Calculations on SrZrBi2O8 in C2/m, No. 12 with r²SCAN+D3(BJ)-ATM (remark: doubtful) yield a ⟨ε∞⟩ of 5.396 and an orientationally averaged refractive index in the long-wavelength limit of 2.323.